First-principles data

1. Cc Cu2SiSe3(010) on F-43m InSb(110): r²SCAN+rVV10 W$_{sep}$ 0.55 J/m², shortest nearest-neighbor distance across the interface 2.57 Å, interfacial dipole shift 0.50 eV